Crystal, Symmetry, Theory, Other spins edge below the valence band top [eV], Other spins edge above the conduction band bottom [eV]
NpGaCaCl6, P-31c, r2SCAN+U, 0.87, 0.76
NpMnPbO5, P-1, r2SCAN+U, 1.04, 0.47
Rb3CeY2Te6, C2/m, r2SCAN+rVV10, 0.68, 0.06
VAlCe2O6, P2_1/c, r2SCAN+U, 2.66, 1.11
CrSbS, P213, r²SCAN, 0.13, 0.46
Ni2Fe3SbP6O24, R3, r2SCAN+U, 0.03, 0.12
PuP4O12, C2/m, r2SCAN+U, 0.09, 0.95
PtRbF6, P-1, r²SCAN, 0.21, 3.23
Ir2Eu3H12, P-3m1, r²SCAN, 3.34, 0.26
EuNa3F6, R-3, r²SCAN, 1.87, 3.73
NiK3O2, P4_2/mnm, r²SCAN, 0.50, 0.55
CeLa3Na4Se8, R-3m, r2SCAN+rVV10, 1.46, 0.05
V2Mg3Si4O14, C2/c, r2SCAN+U, 2.46, 0.93
AmSi2O2N2, P1, r²SCAN, 3.75, 0.53
VYRbCl6, P-31c, r2SCAN+U+rVV10, 2.44, 0.01
C16H14CoN8, P2_1/c, r2SCAN+rVV10, 0.51, 1.35